Calculated properties

InGaZnO4 (amorphous), O atom (neighbours In at 2.05 Å (which has 5 O), In at 2.10 Å (5 O), In at 2.15 Å (5 O)), undefected host, quenched structure no. 4, broadening width 1 eV, energies corrected to reproduce the experimental peak in ZnO by LAK with a full core hole on r2SCAN geometries (remark: such values missed their lab check; a learned potential made the glass) -> onset energy of the oxygen K-edge NEXAFS spectrum at the 0.25 Mb level 531.23 eV, O K-edge XAS centroid (528–548 eV) 538.15 eV, O K-edge XAS peak position (1st of 5 peaks) 532.8 eV, absorption peak position E_peak at the O K edge (peak 2 of 5) 535.8 eV, O K-edge photoabsorption peak location (no. 3 of 5) 538.2 eV, energy position of peak 4 of 5 in the O K-edge X-ray absorption near-edge structure 540.5 eV